As4HfNiPd3Zr2 (Pm) / HSE / calculated energy band gap: 0.00 eV